Computed values

Within PET-MAD-S 1.6 (machine-learned potential), ZrSi2N4 (I-42d) is found to have an E_f of -1.34 eV atom⁻¹.